{"formula": "glassy As52Se48 (at.%)", "xc": "r2SCAN+D3", "remark": "a learned potential made the glass", "formation energy [eV/atom]": 0.001}
{"formula": "glassy Ge14As10Se76 (at.%)", "xc": "r2SCAN+D3", "remark": "a learned potential made the glass", "formation energy [eV/atom]": -0.069}